We ran rev-vdW-DF2 on SnClI (space group Pnma) (+1% uniaxial strain along [010], other dimensions held) and found that its E<sub>strained</sub> − E<sub>unstrained</sub> is 0.249 meV/atom and its uniaxial stress (tension positive) is 0.375 GPa.
We ran HSE06 on BaAl2Ga2O7 (space group P63/m) (at 6 GPa) and found that its volumetric strain is -3.435 %.
When GeSnSTe (space group No. 160) (+1.8% shear strain between [11-20] and [0001]) is calculated with r2SCAN, the E<sub>strained</sub> − E<sub>unstrained</sub> is 0.739 meV/atom and the shear stress τ is 0.478 GPa.
When ZrMnTe<sub>4</sub> (space group No. 164) (on the lattice of TiMnTe4) is calculated with MGGAC, the electronic density of states near the Fermi level (within about 0.2 eV) is 0.384 states/eV per atom, the spin polarisation near the Fermi level is 56.02 % and the largest single-site spin moment (m<sub>max</sub>) is 3.648 Bohr magnetons.